Calculations on trichloro(cyclopentadienyl)hafnium adsorbed on a full inhibitor layer of acetylacetone (enol) (bound by Hacac + OH* → C5H7O2* + H2O; 3.3 per nm²), less one molecule per cell, on amorphous HfO2 with 6.7 OH/nm² (cell footprint 1.19 nm²) with optB88-vdW//r²SCAN+rVV10 (remark: not checked against measurements; one patch of a glass that a learned potential made) yield an adsorption energy of the intact molecule, negative when bound of -0.68 eV.
Calculations on tetrakis(dimethylamido)zirconium adsorbed on a full inhibitor layer of aniline (bound by aniline → C6H6N* + ½ H2; 2.7 per nm²) on bare W(110) (1.48 nm² cell) with r²SCAN+rVV10 (remark: not checked against measurements) yield an adsorption energy of the intact molecule, negative when bound of -1.01 eV.
With r²SCAN+rVV10, we obtain for tetrakis(dimethylamido)hafnium adsorbed on clean Ru(10-10) (cell footprint 0.92 nm²) (remark: crowded by its periodic images; its electronic state is in doubt; r2SCAN+rVV10's magnetism here may be an artefact) an adsorption energy of the intact molecule, negative when bound of -4.63 eV.
With optB88-vdW//r²SCAN+rVV10, we obtain for MoCl5 adsorbed on a full inhibitor layer of butylphosphonic acid (bound by BuPO3H2 → PC4H10O3* + H*; 2.8 per nm²) on native cobalt oxide, modelled as wurtzite CoO(0001) with 5.7 bridging OH/nm² (cell footprint 1.40 nm²) (remark: not checked against measurements; this method nearly closes the oxide's gap) an adsorption energy of the intact molecule, negative when bound of -2.00 eV.
Calculations on H2 adsorbed on a full inhibitor layer of butanal (bound by butanal → C4H7O* + ½ H2; 5.6 per nm²) on bare TiN(100) slab (cell footprint 1.78 nm²) with rev-vdW-DF2//r²SCAN+rVV10 (remark: r2SCAN+rVV10 missed its lab check on layers' densities and losses) yield an adsorption energy of the intact molecule, negative when bound of -0.05 eV.
With r²SCAN+rVV10, we obtain for H2 adsorbed on amorphous Al2O3 with 7.2 OH per nm², carrying the product of O-H* + Ru(acac)2(CO)2 → O-Ru(acac)(CO)2* + Hacac (2.22 nm² cell) (remark: not checked against measurements; one patch of a glass that a learned potential made; the slab has a lower form) an adsorption energy of the intact molecule, negative when bound of -0.78 eV.
With optB88-vdW//r²SCAN+rVV10, we obtain for bis(ethylcyclopentadienyl)ruthenium adsorbed on a full inhibitor layer of (dimethylamino)trimethylsilane (bound by SiMe3(NMe2) + H* → SiC3H9* + C2H7N; 3.3 per nm²), less one molecule per cell, on Si0.5Ge0.5(100), with OH on each dimer's Si and H on its Ge, on alternate sides of the row (1.22 nm² cell) (remark: not checked against measurements; one random arrangement of the alloy) an adsorption energy of the intact molecule, negative when bound of -1.23 eV.
Calculations on H2 adsorbed on amorphous SiO2 with 4.1 OH per nm², carrying the product of O-H* + WCl5 → O-WCl4* + HCl (cell footprint 1.45 nm²) with r²SCAN+rVV10 (remark: not checked against measurements; one patch of a glass that a learned potential made; the precursor's own reaction is doubtful; the slab has a lower form) yield an adsorption energy of the intact molecule, negative when bound of -0.07 eV.
Calculations on H2 adsorbed on amorphous Si3N4 with 4.3 NH2 and 4.3 NH per nm², carrying the product of RuCpEt(CO)2 → RuC9H10O2* (with new covalent bonds) (cell footprint 1.16 nm²) with HSE06-D3(BJ)//r²SCAN+rVV10 (remark: not checked against measurements; one patch of a glass that a learned potential made; the reference surface relaxed to a lower form; the slab has a lower form) yield an adsorption energy of the intact molecule, negative when bound of -0.11 eV.
With rev-vdW-DF2//r²SCAN+rVV10, we obtain for HfCl4 adsorbed on a full inhibitor layer of butanethiol (bound by BuSH → C4H9S* + ½ H2; 7.0 per nm²) on clean Rh(111) (cell footprint 0.99 nm²) (remark: not checked against measurements; its electronic state is in doubt; r2SCAN+rVV10's magnetism here may be an artefact) an adsorption energy of the intact molecule, negative when bound of -0.22 eV.
With r²SCAN+rVV10, we obtain for MoCl5 adsorbed on a full inhibitor layer of (dimethylamino)trimethylsilane (bound by SiMe3(NMe2) → SiC3H9* + C2H6N*; 1.1 per nm²) on Mo(110), with half a layer of O in threefold hollows (2×1) (1.82 nm² cell) (remark: not checked against measurements) an adsorption energy of the intact molecule, negative when bound of -3.04 eV.
With rev-vdW-DF2//r²SCAN+rVV10, we obtain for tris(dimethylamino)silane adsorbed on a full inhibitor layer of aniline (bound by aniline → C6H6N* + ½ H2; 5.4 per nm²), less one molecule per cell, on clean Cu(111) (cell footprint 1.48 nm²) (remark: not checked against measurements) an adsorption energy of the intact molecule, negative when bound of -0.49 eV.
With r²SCAN+rVV10, we obtain for B2H6 adsorbed on Ge(100)-(2×1), with one H on each dimer atom (1.28 nm² cell) (remark: not checked against measurements) an adsorption energy of the intact molecule, negative when bound of -0.20 eV.
Calculations on MoO2Cl2 adsorbed on a full inhibitor layer of butanethiol (bound by BuSH → C4H9S* + ½ H2; 5.7 per nm²) on clean Ir(111) (cell footprint 1.59 nm²) with optB88-vdW//r²SCAN+rVV10 (remark: not checked against measurements) yield an adsorption energy of the intact molecule, negative when bound of -0.70 eV.
With rev-vdW-DF2//r²SCAN+rVV10, we obtain for (1,3-cyclohexadiene)(p-cymene)ruthenium adsorbed on clean Pt(111) (cell footprint 1.07 nm²) (remark: this method missed its lab check on desorption; crowded by its periodic images; its electronic state is in doubt; the adsorbed molecule has a nearly broken bond) an adsorption energy of the intact molecule, negative when bound of -2.70 eV.
With optB88-vdW//r²SCAN+rVV10, we obtain for (cyclopentadienyl)tris(dimethylamido)hafnium adsorbed on pristine NiSi(010) in the Pnma setting, where b is the smallest lattice parameter (cell footprint 1.13 nm²) (remark: not checked against measurements; the slab has a lower form) an adsorption energy of the intact molecule, negative when bound of -1.87 eV.
Calculations on H2 adsorbed on disordered RuO2 layer on Ru(0001), with 3.8 OH per nm² (a model of ruthenium's native oxide), carrying the product of O-H* + MoO2Br2 → O-MoO2Br* + HBr (cell footprint 1.57 nm²) with optB88-vdW//r²SCAN+rVV10 (remark: not checked against measurements; its electronic state is in doubt; one patch of a glass that a learned potential made) yield an adsorption energy of the intact molecule, negative when bound of -0.12 eV.
Calculations on H2 adsorbed on Si(100)-(2×1), with one H on each dimer atom, carrying the product of Si-H* + Ru(tmm)(CO)3 → Si-Ru(CO)3(tmm·H)* (cell footprint 1.18 nm²) with rev-vdW-DF2//r²SCAN+rVV10 (remark: not checked against measurements; the precursor's own reaction is doubtful) yield an adsorption energy of the intact molecule, negative when bound of -0.04 eV.
With optB88-vdW//r²SCAN+rVV10, we obtain for tetrakis(dimethylamido)hafnium adsorbed on a full inhibitor layer of (dimethylamino)trimethylsilane (bound by SiMe3(NMe2) → SiC4H12N* + CH3*; 1.1 per nm²) on pristine W-terminated WC(0001) surface (cell footprint 0.88 nm²) (remark: not checked against measurements) an adsorption energy of the intact molecule, negative when bound of -1.22 eV.
With rev-vdW-DF2//r²SCAN+rVV10, we obtain for HfCl4 adsorbed on a full inhibitor layer of butylphosphonic acid (bound by BuPO3H2 + OH* → PC4H10O3* + H2O; 1.4 per nm²) on amorphous WO3 with 4.1 OH/nm² (model of the native oxide on W) (cell footprint 1.46 nm²) (remark: not checked against measurements; one patch of a glass that a learned potential made; the adsorbed precursor has a lower state, perhaps behind a barrier) an adsorption energy of the intact molecule, negative when bound of -0.96 eV.
Calculations on bis(cyclopentadienyl)ruthenium adsorbed on amorphous MoO3 with 4.1 OH per nm² (a model of molybdenum's native oxide) (1.46 nm² cell) with rev-vdW-DF2//r²SCAN+rVV10 (remark: not checked against measurements; a structure isn't fully relaxed; an electron probably moves on adsorption; one patch of a glass that a learned potential made; the adsorbed molecule is an ion) yield an adsorption energy of the intact molecule, negative when bound of -0.86 eV.
Calculations on tetrakis(dimethylamido)hafnium adsorbed on hydroxylated hexagonal La2O3(0001) (10.0 OH/nm²) (cell footprint 1.20 nm²) with optB88-vdW//r²SCAN+rVV10 (remark: not checked against measurements; includes a rearrangement of the surface; the slab has a lower form; the surface has many forms, and lower ones may exist) yield an adsorption energy of the intact molecule, negative when bound of -1.82 eV.
With optB88-vdW//r²SCAN+rVV10, we obtain for tricarbonyl(trimethylenemethane)ruthenium adsorbed on a full inhibitor layer of butylphosphonic acid (bound by BuPO3H2 + OH* → PC4H10O3* + H2O; 4.7 per nm²) on amorphous Ta2O5 with 4.7 OH/nm² (cell footprint 1.27 nm²) (remark: not checked against measurements; one patch of a glass that a learned potential made; the slab has a lower form) an adsorption energy of the intact molecule, negative when bound of -0.72 eV.